Simulation summary

r2SCAN ΔSCF on r2SCAN+rVV10 geometries run on clean monoclinic HfO2(001) surface, surface Hf atom (bonded to H and 6 O; 1.1 Å below the adsorbate-free surface's top heavy atom) beside reacted trisilylamine (split into H8NSi3 (on Hf and O) and H (on Hf)), adsorbed at an areal density of 0.95/nm² (remark: its lab check passed, but had no case like this; the surface is metastable, as it has a lower form; its calibration, in a metal, may not carry over; other products may be lower; less sure for a transition metal in a compound) finished: Hf 4f7/2 binding energy (referenced to the vacuum level of the adsorbate-free surface, calibrated to one measured line) = 22.11 eV